## EBCHDRu/O<sub>3</sub> thermal ALD process for Ru on Ru(0001), doses: 10 Pa for 2 s then 100 Pa for 10 s, with 5 s purges, PhEt: ethylbenzene, chd: 1,3-cyclohexadiene
a mean-field microkinetic model on r2SCAN+rVV10//rev-vdW-DF2 (worse than guessing on published processes) results
remark: this model missed its lab check; the model has no sink for the precursor's carbon, so any that stays limits growth
lowest temperature of the ALD window (scanned from 50 to 400 °C): 375 °C

## CoSi<sub>2</sub>-on-CoSi<sub>2</sub>(111) thermal ALD (Si termination, (TMEDA)CoCl<sub>2</sub> first, SiH<sub>3</sub>Cl second), doses: 10 Pa for 2 s then 100 Pa for 10 s, with 5 s purges, tmeda: tetramethylethylenediamine
a mean-field microkinetic model on r2SCAN+rVV10//rev-vdW-DF2 (worse than guessing on published processes) results
remark: this model missed its lab check; growth from the precursor alone may be false; the precursor already loosens a ligand as it lands; the model has no sink for the precursor's carbon, so any that stays limits growth; some by-products' volatility is assumed; saturation is unsure, as dense layers rebuild the surface; a dose's limit may be the assumed depth at some temperatures
lowest temperature of the ALD window (scanned from 50 to 400 °C): 250 °C

## [RhCl(PF3)2]2 + O2 + H2 thermal ALD of Rh on an Rh(211) substrate, reactants dosed in the order listed, doses: 10 Pa for 2 s then 100 Pa for 10 s then 100 Pa for 10 s, with 5 s purges
a mean-field microkinetic model on RPBE//rev-vdW-DF2 (worse than guessing on published processes) results
remark: this model missed its lab check; every site acts as a step edge in the model; saturation is unsure, as dense layers rebuild the surface
lowest temperature of the ALD window (scanned from 50 to 400 °C): 50 °C
highest temperature of the ALD window (scanned from 50 to 400 °C): 300 °C

## two-step (AB) thermal ALD of Mo on single-crystal Mo(321), A = MoCl<sub>4</sub>, B = SiH<sub>4</sub>, doses: 10 Pa for 2 s then 100 Pa for 10 s, with 5 s purges
a mean-field microkinetic model on RPBE//rev-vdW-DF2 (worse than guessing on published processes) results
remark: this model missed its lab check; every site acts as a step edge in the model; some by-products' volatility is assumed
lowest temperature of the ALD window (scanned from 50 to 400 °C): 275 °C
highest temperature of the ALD window (scanned from 50 to 400 °C): 400 °C

## thermal atomic layer deposition of TaSi<sub>2</sub> from TaBr<sub>5</sub> followed by SiH<sub>3</sub>Cl on the Si-terminated TaSi<sub>2</sub>(10-12) surface, doses: 10 Pa for 2 s then 100 Pa for 10 s, with 5 s purges
a mean-field microkinetic model on optB88-vdW//rev-vdW-DF2 (worse than guessing on published processes) results
remark: this model missed its lab check; some by-products' volatility is assumed; saturation is unsure, as dense layers rebuild the surface; a dose's limit may be the assumed depth at some temperatures; near this end, the outcome rests on a by-product's vapour pressure, which is very unsure
lowest temperature of the ALD window (scanned from 50 to 400 °C): 225 °C

## thermal ALD of MoSi2 on Si-terminated tetragonal MoSi2(112) from MoF6, then SiH4, then H2, doses: 10 Pa for 2 s then 100 Pa for 10 s then 100 Pa for 10 s, with 5 s purges
a mean-field microkinetic model on rev-vdW-DF2 (worse than guessing on published processes) results
remark: this model missed its lab check; some by-products' volatility is assumed; saturation is unsure, as dense layers rebuild the surface; rests on which adsorbates are assumed to crowd each other; the precursor may go on decomposing, so the real window may end far lower; a dose's limit may be the assumed depth at some temperatures
lowest temperature of the ALD window (scanned from 50 to 400 °C): 300 °C
highest temperature of the ALD window (scanned from 50 to 400 °C): 400 °C